Simulation summary

HSEsol gives Hf4ZrC5 in I4/m a computed band gap of 0.00 eV.
BLYP gives the (10-11) surface of In2Te3 in R-3c (9.2 Å film) a computed band gap of 0.50 eV. Experimentally, bulk In2Te3 (F-43m) has a band gap of 1.0 eV (298 K).
DFT-HSE06 predicts that MgHgO₂(001) surface in C2/c, no. 15 (film 5.3 angstroms in thickness) has an average nearest-neighbor distance ⟨d_NN⟩ of 1.988 Å, a film thickness measured between the outermost atomic centers of 3.175 Å and a shortest interatomic contact of 1.974 Å.
HSE06@PBE predicts that GeS(112̄0) surface in R3m, no. 160 (film 11.3 angstroms in thickness) has a computed band gap of 1.24 eV. As measured, bulk GeS (Pnma) has a band gap of 1.77 eV (298 K).
DFT-HSE06 gives BeZnMg₆S₈ in Amm2, no. 38 a computed band gap of 4.43 eV.
DD-r2SCANH predicts that a Pb-for-Ge substitution (Pb_Ge) (site 2 of 2) in BeZnGe₂N₄ in I4̄, no. 82 (site fraction 1/10) has a computed largest energy gap near the Fermi level of 3.594 eV and a computed energy gap between occupied and unoccupied states of 3.594 eV.
DFT-PBEsol predicts that Rb₂TiCl₄Br₂ in I4/mmm, no. 139 has an elastic stiffness constant C33 of 18.50 GPa, an elastic stiffness constant C44 of 8.63 GPa, a Poisson's ratio ν_H in the Hill approximation of 0.275, a longitudinal sound velocity v_l (polycrystalline) of 2.563 km s⁻¹, a shear sound speed (polycrystalline) of 1.429 km s⁻¹ and a θ_D from elastic constants of 154.9 K.
N12 predicts that PdNi₂Si₄(112̄0) surface in R3̄m, no. 166 (film 9.1 angstroms in thickness) has a work function φ of 4.49 eV.